DFT results

formula  space group  system  method  remark  result
Na3Ho3TeS8  R-3m, no. 166  -  DFT-r2SCAN  4f levels left out  E_above_hull 18 meV/atom; ρ_calc 4.42 g cm⁻³; formation energy per atom including spin-orbit coupling -1.697 eV per atom
BiTi4N2S  P-6m2, no. 187  -  DFT-r2SCAN  -  Bi 6s PDOS at E_F (states/eV/Bi atom) 0.013; Bi 6p PDOS at E_F (states/eV/Bi atom) 0.37; Ti 3d PDOS at E_F (states/eV/Ti atom) 0.75; N 2p PDOS at E_F (states/eV/N atom) 0.054; S 3p PDOS at E_F (states/eV/S atom) 0.074
NdFe2Ge2  I4/mmm, no. 139  -  DFT-r2SCAN  metallic, and in good metals electrons carry most of the heat  ratio of bulk to shear moduli (K/G) 1.95; longitudinal acoustic velocity 4.87 km/s; sound velocity v_T (shear mode) 2.69 km/s; average sound speed v_avg 2.99 km/s; Θ_D 343 K; minimal lattice thermal conductivity (k_min) 0.84 W/m·K
SrAu2Bi2  I4/mmm, no. 139  -  r2SCAN+rVV10  -  reflectivity (450 nm) 49 %; reflectivity (550 nm) 50 %; reflectivity (633 nm) 53 %; reflectivity (650 nm) 53 %
Y3CuO6  P-1, no. 2  -  r2SCAN shifted to the HSE06 gap  -  computed energy difference ΔE (absorption onset minus band gap) 0.30 eV; threshold energy for direct absorption of 10 per micrometer 2.87 eV; direct contribution to the absorption coefficient at 589 nm 0.00 per μm; η_max of an ideal 0.5 μm thick solar cell (direct transitions only) 9.9 %
RbTlMo2O8  P-3m1  -  DFT-r2SCAN  -  number of electrons in occupied 4d states per Mo atom 3.4; barycentre of the filled part of the Mo 4d band referenced to the valence band edge E_v -3.13 eV; number of electrons in occupied 2p states per O atom 4.8; barycentre of the filled part of the O 2p band referenced to the valence band edge E_v -1.50 eV
Y8C3OS3  R-3m, no. 166  -  DFT-r2SCAN  -  Y–C nearest-neighbor distance 2.49 Å; Y–O nearest-neighbor distance 2.55 Å; Y–S nearest-neighbor distance 2.77 Å
C3H8NO6PZn  P21/c, no. 14  -  r2SCAN+rVV10  -  conduction-band effective mass 0.96 mₑ
Y3Pd2Al7  R-3m, no. 166  -  DFT-r2SCAN  -  Pd–Al nearest-neighbor distance 2.57 Å; nearest-neighbour spacing d(Al–Al) 2.70 Å; Y–Pd nearest-neighbor distance 3.17 Å; Y–Al nearest-neighbor distance 3.22 Å
La3Pt2B2N3  I4/mmm  -  DFT-r2SCAN  -  color coordinate L* 58; a* 1; CIELAB b* (+ yellow, − blue) -3; C*_ab 3
CsCaAsO4  P21/m, no. 11  -  DFT-r2SCAN  -  electron density-of-states effective mass 0.48 mₑ; conduction band effective density of states N_c at 300 K 8.2e+18 cm^-3; gap to the next-higher conduction band 1.55 eV; effective mass (holes) 6.2 mₑ; valence-band density-of-states effective mass 8.6 mₑ; valence-band effective DOS at 300 K 6.3e+20 cm^-3
Sr3InGa  Cmcm  -  DFT-r2SCAN  -  bulk modulus 23 GPa
K2CaCu6O2(AsO4)4  C2, no. 5  -  DFT-r2SCAN  -  heat of formation -1.4 eV per atom
Sc2ZrGa4  Immm, no. 71  -  DFT-r2SCAN  -  single-crystal elastic constant C44 65.5 GPa; single-crystal elastic constant C55 54.8 GPa; single-crystal elastic constant C66 91.4 GPa
Ca4Ni3Cu  Pmm2, no. 25  -  DFT-r2SCAN  -  ω_p 2.87 eV; rms band velocity at the Fermi level 3.43 ×10⁵ m/s; product of electrical resistivity ρ and carrier mean free path λ 24.0 ×10⁻¹⁶ Ω m²; lowest free-carrier plasma energy 2.43 eV; max. plasma freq. 3.22 eV; ρλ product along the best axis 17.8 ×10⁻¹⁶ Ω m²
BaSn2IF5  Pmma, no. 51  -  DFT-HSE06  -  computed energy gap 3.4 eV
La2Pd6P  R-3m  -  DFT-r2SCAN  -  single-crystal elastic constant C11 162 GPa; single-crystal elastic constant C12 92.5 GPa; single-crystal elastic constant C13 114 GPa; single-crystal elastic constant C33 169 GPa; single-crystal elastic constant C44 26.3 GPa; single-crystal elastic constant C14 -1.3 GPa
NbPdAu  I4mm, no. 107  -  DFT-r2SCAN  -  imaginary part of the dielectric constant due to interband transitions at 3 eV 12; imaginary part of the dielectric constant due to interband transitions at 5 eV 8.9
PdNpBr6  C2/m, no. 12  neptunium-237 Mössbauer spectra  r2SCAN+rVV10  -  Np IS vs. NpAl2 -1 mm/s
TiRh2Pt5  Pbam  -  DFT-r2SCAN  -  Bader volume averaged over Ti sites 8.6 Å3; Bader volume averaged over Rh sites 14.2 Å3; Bader volume averaged over Pt sites 16.3 Å3
CuHg(SeO3)2  P21/c, no. 14  -  DFT-HSE06  -  computed energy gap 3.9 eV
K2HgGeCl6  R3, no. 146  -  r2SCAN+rVV10 shifted to the HSE06 gap  -  ordinary refractive index at 589 nm 2.39; c-axis refractive index at 589 nm 2.35
CsPuO2  R-3m  -  DFT-r2SCAN  -  average volume per atom 20 A^3/atom
Ag2CuHgCl6  P1, no. 1  -  r2SCAN+rVV10  -  conduction-band effective mass 8.20 mₑ
CsAuSnSe3  C2/m, no. 12  -  r2SCAN+rVV10  -  principal component of the electric field gradient at the cesium site 5.99 ×10²¹ V/m²; Cs-site field-gradient asymmetry parameter 0.06; Cs quadrupolar coupling magnitude 0.497 MHz; highest-frequency Cs NQR line 0.106 MHz; principal component of the electric field gradient at the tin site 10.9 ×10²¹ V/m²; Sn-site field-gradient asymmetry parameter 0.74
Fr2NbSCl5  I4mm  -  r2SCAN+rVV10  -  modulus of rigidity (G) 7.2 GPa; Young modulus 18.5 GPa; Poisson ratio 0.30; ρ_calc 4.45 g cm⁻³; bulk modulus under hydrostatic loading 15.2 GPa; Ranganathan–Ostoja-Starzewski anisotropy index 0.47
In3Sn2  Immm, no. 71  -  DFT-r2SCAN  -  ω_p 9.10 eV; rms band velocity at the Fermi level 13.3 ×10⁵ m/s; product of electrical resistivity ρ and carrier mean free path λ 8.36 ×10⁻¹⁶ Ω m²; lowest free-carrier plasma energy 8.98 eV; max. plasma freq. 9.20 eV; ρλ product along the best axis 8.14 ×10⁻¹⁶ Ω m²
PbCoPaO5  C2/c, no. 15  -  r2SCAN+U  -  heat of formation -2.3 eV per atom
YMg7  I4/mmm, no. 139  -  DFT-r2SCAN  -  principal component of the electric field gradient at the yttrium site 1.82 ×10²¹ V/m²; Y-site field-gradient asymmetry parameter 0.00
Ca4SiP4  P-43n  -  DFT-HSE06  -  computed min. direct gap 1.93 eV; computed band-gap energy (incl. SOC) 1.91 eV
NiInGa4  P21/m, no. 11  -  DFT-r2SCAN  -  color coordinate L* 88; a* 1; CIELAB b* (+ yellow, − blue) 2; C*_ab 2
Y4GePSe2  P2/m, no. 10  -  DFT-r2SCAN  -  Y–P nearest-neighbor distance 2.82 Å; Y–Ge nearest-neighbor distance 2.83 Å; Y–Se nearest-neighbor distance 2.96 Å